When cubic CsO₄Cl(110) surface (8.6 Å film) is calculated with PBE+D3(BJ) (remark: doubtful: the cell's symmetry or starting geometry may have kept it from a lower structure), the surface energy is 0.25 J/m2.
We ran GGA-PBE on monoclinic ScLiTe₄(001) surface [No. 14] (3.5 Å film) (remark: doubtful: it includes the strain energy of another functional's geometry) and found that its surface energy is 0.33 J/m2.
When orthorhombic RbCs₂(010) surface [No. 69] (18.9 Å film) is calculated with GGA-PBEsol, the surface energy is 0.08 J/m2.
We ran r²SCAN on monoclinic Al₂In₂S₅O(100) surface [No. 5] (4.5 Å film) and found that its surface energy is 0.55 J/m2.
We ran GGA-PBEsol on orthorhombic PdPtGe₂(010) surface [No. 26] (18.4 Å film) and found that its surface energy is 1.84 J/m2.
We ran MACE-MPA-0 (machine-learned potential) on rhombohedral NbTaCN(112̄0) surface [No. 160] (6.3 Å film) and found that its surface energy is 2.28 J/m2.
When orthorhombic SnAg₃(100) surface (9.6 Å film) is calculated with DFT-LDA, the surface energy is 0.87 J/m2.
We ran GGA-PBE on hexagonal WHfN₂(112̄0) surface [No. 187] (5.9 Å film) and found that its surface energy is 1.58 J/m2.
We ran MACE-MPA-0 (machine-learned potential) on orthorhombic CuAl₂(110) surface [No. 71] (4.5 Å film) and found that its surface energy is 0.66 J/m2.
We ran rev-vdW-DF2 on orthorhombic Ti₃CN₂(010) surface [No. 65] (6.4 Å film) (remark: doubtful: it includes the strain energy of another functional's geometry) and found that its surface energy is 1.83 J/m2.
When monoclinic Ti₃ZrN₄(010) surface [No. 12] (4.6 Å film) is calculated with GGA-PBEsol, the surface energy is 3.04 J/m2.
When hexagonal CuAu(112̄0) surface [No. 187] (5.7 Å film) is calculated with PBEsol+D3(BJ) (remark: doubtful: it includes the strain energy of another functional's geometry), the surface energy is 2.36 J/m2.
We ran GGA-PBE on MnP-type chromium phosphide(010) surface (6.0 Å film) (remark: doubtful: it includes the strain energy of another functional's geometry) and found that its surface energy is 2.11 J/m2.
When the (100) surface of NiCuAl [I4mm] (5.8 Å film) is calculated with PET-OMat-S (machine-learned potential), the surface energy is 1.89 J/m2.
When tetragonal NbHfO₄(100) surface [No. 119] (6.0 Å film) is calculated with GGA-PBEsol, the surface energy is 0.93 J/m2.
When the (100) surface of alpha-ZrSi [Pnma] (3.5 Å film) is calculated with GGA-PBEsol (remark: doubtful: it includes the strain energy of another functional's geometry), the surface energy is 2.62 J/m2.